| crystal | symmetry | system | method | remark | result |
|---|---|---|---|---|---|
| monoclinic Ge$_7$Si$_9$ | Pm, No. 6 | interstitial hydrogen | r2SCAN with HSE06 band edges | - | (+1/-1) defect level above the top of the valence band 0.49 eV; (+1/-1) defect level below the bottom of the conduction band 0.50 eV |
| orthorhombic Sr$_2$BN$_2$F | Pnma, No. 62 | boron monovacancy | HSE06 | - | (-1/-3) defect level above the top of the valence band 3.74 eV; (-1/-3) defect level below the bottom of the conduction band 0.00 eV |
| monoclinic P$_2$S$_7$ | P2$_1$/c, No. 14 | phosphorus monovacancy, crystallographic site 4e, x/a = 0.34, y/b = 0.71, z/c = 0.82 | r2SCAN+rVV10 with HSE06 band edges | From another starting structure this defect rearranged the whole cell, so a lower form exists, its energies are upper limits, and its levels may be wrong | (+1/0) defect level above the top of the valence band 1.26 eV; (+1/0) defect level below the bottom of the conduction band 1.71 eV; (0/-1) defect level above the top of the valence band 1.53 eV; (0/-1) defect level below the bottom of the conduction band 1.43 eV |
| beta-gallium oxide | C2/m, No. 12 | gallium monovacancy next to a tin-on-gallium substitution | r2SCAN | Sn_Ga–v_Ga can rearrange into a lower defect | (0/-2) defect level above the top of the valence band 0.92 eV |
| α-quartz silica | - | silicon monovacancy next to a hafnium-on-silicon substitution | PBE0 | the host may rearrange around Hf_Si–v_Si(-1); Hf_Si–v_Si(-4) can rearrange into a lower defect; Hf_Si–v_Si(-4) has rearranged away from the named sites; Hf_Si–v_Si(-4) may not be converged; Hf_Si–v_Si can rearrange into a lower defect | (-1/-4) defect level above the top of the valence band 6.30 eV |
| In4As3P | P-43m | O on P's site | HSE06 | - | (+1/0) defect level above the top of the valence band 0.65 eV; (+1/0) defect level below the bottom of the conduction band 0.00 eV |
| BaAs2O6 | C2/c | F on O's site, site 8f at 0.18 0.38 0.04 | r2SCAN with HSE06 band edges | - | (+1/-1) defect level above the top of the valence band 3.10 eV; (+1/-1) defect level below the bottom of the conduction band 1.90 eV |
| monazite-type bismuth phosphate | - | interstitial lithium | r2SCAN with HSE06 band edges | further charges may be stable | (+1/0) defect level above the top of the valence band 4.61 eV; (+1/0) defect level below the bottom of the conduction band 0.72 eV |
| Ba3AlF9 | Pnma | F vacancy, site 4c at 0.36 0.25 0.65 | DD-RSH-CAM | - | (+1/0) defect level above the top of the valence band 9.43 eV; (+1/0) defect level below the bottom of the conduction band 3.32 eV; (0/-1) defect level above the top of the valence band 10.74 eV; (0/-1) defect level below the bottom of the conduction band 2.01 eV |
| orthorhombic copper scandium hafnium selenide CuScHfSe$_4$ | Imma, No. 74 | fluorine-on-selenium substitution, crystallographic site 8i, (x, y, z) = (0.24, 0.25, 0.01) | HSE06 | further charges may be stable | (+1/0) defect level above the top of the valence band 0.59 eV; (+1/0) defect level below the bottom of the conduction band 0.00 eV |
| orthorhombic MgTe$_2$O$_5$ | Pbcn, No. 60 | tellurium self-interstitial | r2SCAN with HSE06 band edges | further charges may be stable | (-2/-4) defect level above the top of the valence band 2.50 eV; (-2/-4) defect level below the bottom of the conduction band 0.87 eV |
| monoclinic Zn$_2$P$_2$S$_6$ (zinc phosphorus trisulfide) | C2/m, No. 12 | chlorine-on-sulfur substitution, 8j site at (0.25, 0.33, 0.25) | DD-RSH-CAM | - | (+1/-1) defect level above the top of the valence band 2.00 eV; (+1/-1) defect level below the bottom of the conduction band 1.71 eV |